First-principles data

- aqueous [MnF₂(H₂O)₄] complex, octahedral, spin multiplicity 6: ωB97M-V/SMD//B3LYP-D4 with no outer waters Wiberg index for the manganese–fluorine bond 0.24, Wiberg bond order between Mn and coordinated water 0.12